When a neutral Te-on-Sb antisite (site 2 of 2) in hexagonal GeSb4Te7 (space group P-3m1) (36-atom cell) is calculated with r2SCAN+rVV10, the theoretical HOMO-LUMO energy gap ΔEHL is 0.000 eV.
When the point defect v_Al⁰ (next to 1 Al and 3 S) in Al₂SeS (space group P-6m2) (32-atom supercell, +1.5% in-plane biaxial strain, (0001)-oriented in the ordered crystal's frame) is calculated with PBE+D3(BJ), the theoretical HOMO-LUMO energy gap ΔEHL is 0.000 eV.
When the point defect Pb_In in InAlP₂ (space group P3m1) (25% Pb substitution) is calculated with DFT-PBEsol, the theoretical HOMO-LUMO energy gap ΔEHL is 0.000 eV.
When the point defect In_Cd in CdHgSeTe (space group R3m) (1/7 substitution) is calculated with SCAN, the theoretical HOMO-LUMO energy gap ΔEHL is 0.000 eV.
When the point defect N_O (next to 1 Hf and 2 Sn) in HfSnO₄ (space group Cmmm) (1/16 substitution) is calculated with DFT-HSE06, the theoretical HOMO-LUMO energy gap ΔEHL is 2.986 eV, the total spin moment per cell is 1 μB and the largest local spin magnetic moment μ_spin is 0.605 μB.
When Cd₂HgS₂Se (space group P3m1) ((0001) biaxial strain ε∥ = +1.6%, ordered-cell indexing) is calculated with vdW-DF-cx, the theoretical HOMO-LUMO energy gap ΔEHL is 0.138 eV.
We ran DFT-PBE on the point defect Bi_Te (site 3 of 5) in Cd₃Mn₂Te₅ (space group Cm) (1/15 substitution) and found that its theoretical HOMO-LUMO energy gap ΔEHL is 0.000 eV.
When Al substituting for Si in orthorhombic SiSe2 (space group Ibam) (under +1% of biaxial strain in the (100) plane, 8.33% Al) is calculated with DFT-HSE06, the theoretical HOMO-LUMO energy gap ΔEHL is 0.000 eV.
We ran DFT-PBEsol on C substituting for N (site 2 of 3) in YSc4N5 (space group R-3m) (20% C) and found that its theoretical HOMO-LUMO energy gap ΔEHL is 0.000 eV.
When B2 ScRh is calculated with DFT (LDA), the theoretical HOMO-LUMO energy gap ΔEHL is 0.000 eV.
When the point defect Ta_Re in Li₂IrReO₆ (space group R3) (1/4 substitution) is calculated with DFT-PBEsol, the theoretical HOMO-LUMO energy gap ΔEHL is 0.000 eV.
When Ge7Sn (space group Pmn21) is calculated with DFT-PBEsol, the theoretical HOMO-LUMO energy gap ΔEHL is 0.000 eV.
We ran DFT-PBEsol on the point defect Se_Sb (next to 4 Nb and 2 Ta) in TaNbSb₂ (space group Imm2) (5.56% Se substitution) and found that its theoretical HOMO-LUMO energy gap ΔEHL is 0.000 eV.
When the point defect As_Se (site 1 of 2) in Cd₃Se₂Te (space group P3m1) (1/18 substitution) is calculated with DFT-PBEsol, the theoretical HOMO-LUMO energy gap ΔEHL is 0.000 eV.
When SiGe (space group P1) is calculated with vdW-DF-C09, the theoretical HOMO-LUMO energy gap ΔEHL is 0.000 eV.
When Sb substituting for Te (site 2 of 3) in Hg2Zn4Se3Te3 (space group P3m1) (1 in 9) is calculated with DFT-PBEsol, the theoretical HOMO-LUMO energy gap ΔEHL is 0.000 eV.
When a neutral P-on-Sb antisite in In4PAs2Sb (space group R3m) (32-atom cell) is calculated with PBE+D3(BJ), the theoretical HOMO-LUMO energy gap ΔEHL is 0.000 eV.
We ran r2SCAN+rVV10 on SrHfSb₂Te₂ (space group P4mm) and found that its theoretical HOMO-LUMO energy gap ΔEHL is 0.000 eV.
We ran DFT-PBEsol on GaAs (space group I-4m2) ((001) biaxial strain, ε∥ = -2%) and found that its theoretical HOMO-LUMO energy gap ΔEHL is 0.100 eV.
When the point defect Hᵢ⁰ in AlBNP (space group P3m1) (cell size N_atoms = 36) is calculated with DFT-HSE06, the theoretical HOMO-LUMO energy gap ΔEHL is 0.000 eV.
When the point defect Se_S (site 2 of 3) in Sb₂STe₂ (space group P3m1) (1/9 substitution) is calculated with DFT-HSE06, the theoretical HOMO-LUMO energy gap ΔEHL is 0.142 eV.
When the point defect As_Sb⁰ in Ga₃Al₃As₅Sb (space group P3m1) (cell size N_atoms = 48) is calculated with DFT-PBEsol, the theoretical HOMO-LUMO energy gap ΔEHL is 0.090 eV and the theoretical widest band gap in the vicinity of the Fermi level is 0.205 eV.
When SnSiGe₂ (space group Pm) is calculated with revTPSS, the theoretical HOMO-LUMO energy gap ΔEHL is 0.000 eV.
When the point defect P_S in Sn₂SH₂ (space group C2/m) (1/6 substitution) is calculated with rev-vdW-DF2, the theoretical HOMO-LUMO energy gap ΔEHL is 0.000 eV.
We ran DFT (LDA) on the point defect S_P in CdPSe₃ (space group R-3) (25% S substitution) and found that its theoretical HOMO-LUMO energy gap ΔEHL is 0.000 eV.
When the point defect v_N⁰ (next to 3 Sn and 1 Zn) in ZnSnN₂ (space group R3m) (cell size N_atoms = 28) is calculated with DFT-PBE, the theoretical HOMO-LUMO energy gap ΔEHL is 0.000 eV.
We ran DFT-PBEsol on a neutral In vacancy (site 2 of 5) in In5AlN6 (space group P3m1) (36-atom cell) and found that its theoretical HOMO-LUMO energy gap ΔEHL is 0.000 eV.
We ran RPBE on the point defect Sb_Te in HgTe (space group P3m1) (1/18 substitution) and found that its theoretical HOMO-LUMO energy gap ΔEHL is 0.000 eV.
We ran HSE06+D3(BJ) on the point defect Ga_Te⁰ in Li₃SrGaTe₄ (space group P-43m) (cell size N_atoms = 36) and found that its theoretical HOMO-LUMO energy gap ΔEHL is 0.000 eV and its largest local spin magnetic moment μ_spin is 0.072 μB.
When the point defect v_Mg⁰ (site 1 of 2) in Mg₂CdZn₃Te₆ (space group P3m1) (cell size N_atoms = 36) is calculated with DFT-PBEsol, the theoretical HOMO-LUMO energy gap ΔEHL is 0.000 eV.
When Cl substituting for Se in Se (space group P3121) (3.7% Cl) is calculated with PBE+D3(BJ), the theoretical HOMO-LUMO energy gap ΔEHL is 0.000 eV.
When the point defect Cl_Se (site 4 of 4) in SnPbGe₂Se₄ (space group Pm) ((001) biaxial strain ε∥ = +2.25% (ordered-cell indexing), 25% Cl) is calculated with r2SCAN+rVV10, the theoretical HOMO-LUMO energy gap ΔEHL is 0.000 eV.